Compound, Symmetry, System, Functional, Remark, γ_surf [J m⁻²]
AgIn2AlSb2Te2, P-4m2, (001) surface, r²SCAN+rVV10, may be polar, 0.82
La2BiO2 (lanthanum bismuth oxide), Cmme, (105) facet, r²SCAN, -, 0.87
Nb4SiS4, I4/mcm, (210) surface, GGA-PBEsol, -, 0.01
Ta2Fe3Ge2 (tantalum iron germanide), R3m, "(0001) facet, no spin", r²SCAN, may be polar, 2.14
Cs3TaTe4 (cesium tantalum telluride), Pnma, (120) facet, r²SCAN+rVV10, -, 0.26
Mg2Ni2Al intermetallic, I4/mmm, "(001) facet, no spin", r²SCAN, -, 0.76
FeSbO4, I41md, (310) facet, r²SCAN, may be polar, 1.39
RaRhAl4, Pmma, (001) surface, r²SCAN, -, 0.62
MgZn2Be3S6 (magnesium zinc beryllium sulfide), Pna21, (120) facet, r²SCAN, -, 0.55
MoTaSn15Zr7O48, P1, (011) facet, r²SCAN, may be polar, 1.23
PbZr2C MAX phase, -, (10-11) facet, r²SCAN, -, 1.63
Cs2PdBi2 intermetallic, Cmce, (111) facet, r²SCAN+rVV10, -, 0.37
AlBeZnLiS4, I-4, (101) facet, r²SCAN, may be polar, 0.93
NaBeAlTe3 (sodium beryllium aluminum telluride), C2/c, (110) facet, r²SCAN+rVV10, -, 0.40
Ba3Lu4O9 (barium lutetium oxide), R32, (01-15) facet, r²SCAN, -, 1.11
NiCu8P3 (nickel copper phosphide), P63, "(0001) facet, no spin", r²SCAN, -, 0.62
Sr3B2N4, Pm-3m, (110) facet, r²SCAN, may be polar, 1.25
CuAlSi2N4, I-4, (101) surface, r²SCAN, may be polar, 2.54
MgZnTe2 (magnesium zinc telluride), I-42d, (110) facet, r²SCAN+rVV10, -, 0.45
monoclinic BiBa2SbO6, -, (10-1) facet, r²SCAN, -, 0.79
Zr2Ag2Al intermetallic, P4/mbm, (201) facet, r²SCAN, -, 1.41
BaZr4N6 (barium zirconium nitride), C2/c, (100) facet, r²SCAN, may be polar, 1.83
In4SnS8 (indium tin sulfide), R3m, (11-23) facet, r²SCAN+rVV10, -, 0.44
SnO5S, Pnna, (210) facet, r²SCAN, may be polar, 0.78